Calculated properties

Q: What does mBEEF give for the Ag_Si defect in Ba3SiO5 [I4/mcm, #140] (1-in-4 replacement)?
A: The total spin moment ms of the cell is 1 Bohr magnetons and the largest local spin magnetic moment μ_spin is 0.211 Bohr magnetons.

Task: estimate the PBEsol result for the neutral V_P defect (site 2 of 8) in In3Ga4AlP8 [Pm, #6] (32-atom supercell) (remark: doubtful: the moment doesn't fit the electron count, so bands are partly filled on this k-mesh).
Answer: total spin moment ms of the cell 0.526 Bohr magnetons and largest local spin magnetic moment μ_spin 0.066 Bohr magnetons